DFT results

When Sb_P in zinc-blende BP (No. 216) (uncharged) is calculated with r2SCAN, the Sb self-force constant (same in all directions) is 23.4 eV/Å².
We ran ωB97X-D3(BJ) on gaseous AlBr2I⁻ (doublet, anion of: dibromoiodoaluminium) and found that its Hirshfeld partial charge on aluminum is 0.06 e, its Hirshfeld partial charge on each bromine atom is -0.35 e, its Hirshfeld partial charge on iodine is -0.35 e, its Hirshfeld spin density on Al is 0.70, its Hirshfeld spin density on each bromine atom is 0.09 and its Hirshfeld spin density on I is 0.12.
We ran optB88-vdW//rev-vdW-DF2 on the dissociation of SiH3OCH(CH2N(CH3)2)(CH3)* into SiH2OCH(CH2N(CH3)2)(CH3)* and H* on Ni-terminated δ-Ni2Si(100) (cell axes b < a < c) (remark: the same calculation in rev-vdW-DF2 missed its lab check; it probably has a faster way to split) and found that its forward activation barrier from the adsorbed reactant is 0.03 eV and its transition-state energy referenced to the vapour-phase reactant is -3.01 eV.
We ran r2SCAN+rVV10 on rescaled rev-vdW-DF2 geometries on As in place of one Co atom 3.8 Å below the Co/Si-terminated CoSi2(110) surface (remark: the same calculation in rev-vdW-DF2 missed its lab check on pure metals) and found that its formation energy of substitutional As on the Co site relative to AsH3(g) − 3/2 H2(g) and ferromagnetic Co(s) is 1.63 eV.
We ran r2SCAN ΔSCF on an O atom (neighbours Ga at 1.88 Å (which has 5 O), Zn at 1.90 Å (3 O), In at 2.22 Å (6 O), In at 2.51 Å (6 O); 3.14 Å from the defect) at an O vacancy holding one H (charge +1; as H on metal; the missing O was bonded to 1 Ga and 2 Zn; nearest metals Ga at 1.8 Å, Zn at 2.0 Å, Zn at 2.3 Å, Zn at 2.9 Å and Zn at 3.2 Å) in amorphous In-Ga-Zn-O (In:Ga:Zn = 5:1:3) (remark: not checked against measurements; a learned potential made the glass; without the cell's charged background, about 0.2 eV higher per unit of positive charge) and found that its O 1s chemical shift in binding energy, referenced to the average of all O sites in the defect-free film is 0.41 eV.
We ran ωB97X-D3(BJ) on gaseous Re(NH2)⁻ (sextet, anion of: amidorhenium) (remark: a structure keeps a stray imaginary mode) and found that its distance between the rhenium and nitrogen atoms is 2.058 Å.
When polar orthorhombic (Pca21) Hf0.5Zr0.5O2 with Y on 6.25% of the cation sites and compensating vacancies on 1.56% of the O sites (polar-phase (111) in-plane lattice, ε∥ = -3%, this phase in its lowest-energy epitaxial orientation, single quasirandom Hf15Zr15Y2O63 supercell) is calculated with r2SCAN+rVV10, the average AIM (Bader) charge of Y is 2.23 e, the average AIM (Bader) charge of Hf is 2.72 e, the average AIM (Bader) charge of Zr is 2.68 e and the average AIM (Bader) charge of O is -1.36 e.
When aqueous [VF7]²⁻ (pentagonal bipyramidal, singlet) is calculated with ωB97M-V/SMD//B3LYP-D4 with no outer waters, the minimum vanadium–fluorine Wiberg bond index is 0.62 and the highest vanadium–fluorine Wiberg bond order is 0.74.
We ran transition-state theory with Eckart tunneling on r2SCAN-D4//ωB97X-D3(BJ) (ωB97X-V for some structures) on the gas-phase formation of WH(O)F3 and SiH3SiH2F from WOF4 and Si2H6 via ligand exchange (remark: not checked against measurements) and found that its log₁₀ of the rate coefficient in cm³ molecule⁻¹ s⁻¹ at 100 °C in the high-pressure limit is -25.7, its log₁₀ of the rate coefficient in cm³ molecule⁻¹ s⁻¹ at 200 °C in the high-pressure limit is -23.2, its log₁₀ of the rate coefficient in cm³ molecule⁻¹ s⁻¹ at 300 °C in the high-pressure limit is -21.6 and its log₁₀ of the rate coefficient in cm³ molecule⁻¹ s⁻¹ at 400 °C in the high-pressure limit is -20.5.
We ran PBEsol (partly with r2SCAN force constants) + T-matrix and Boltzmann transport on Ag on C's site in 3C-SiC (F-43m) (charge +3, no free-carrier scattering, 1e20 defects/cm³) (remark: the same calculation in r2SCAN missed its lab check on dopants that give free carriers; the defect's scattering is probably a little low; from a small supercell, whose images affect the defect strongly) and found that its lattice thermal conductivity at 300 K with defect scattering from force-constant changes only is 225 W/(m·K).
We ran HSE06 on interstitial H in amorphous In-Ga-Zn oxide (In:Ga:Zn = 3:1:1) (mean over 4 sites with 1 In + 1 Ga around the site) (remark: a learned potential made the glass; probably too shallow; leaves out levels buried in the valence band) and found that its filled Kohn-Sham level of H relative to the conduction band minimum, charge -1 is -1.73 eV.
When the aqueous cleavage of the Si-Si bond of SiH2(OH)-SiH2CH3 (a cluster model of carbon-doped silicon) by water (+3 explicit H2O, pure H2O, direct, no adduct) is calculated with ωB97M-V/C-PCM//B3LYP-D4 (remark: this method missed its lab check), the free energy of the pre-reaction complex with respect to the isolated reactants at 25 °C is 16.0 kJ mol⁻¹, the Gibbs free energy of the transition state (Si–O formation, Si–Si cleavage and 4 H transfers) relative to the separated reactants at 25 °C is 137.4 kJ mol⁻¹ and the product-complex free energy at 25 °C, referenced to the free reactants is -89.6 kJ mol⁻¹.